{"formula": "Cs₂RbAlF₆", "sg": "Fm3̄m, no. 225", "xc": "TM", "atomic volume [Å3/atom]": 18.0}
{"formula": "ZrNiSi", "sg": "I4/mmm", "xc": "DFT (r2SCAN)", "density of electronic states g(E) within roughly 0.2 eV on either side of the Fermi level [states/eV per atom]": 0.649, "orientationally averaged unscreened plasma frequency [eV]": 3.962, "in-plane Drude plasma frequency [eV]": 3.231, "c-axis Drude plasma frequency [eV]": 5.120, "ρ0λ averaged over transport directions [10⁻¹⁶ Ω m²]": 12.12, "resistivity–mean free path product in the basal plane [10⁻¹⁶ Ω m²]": 15.11}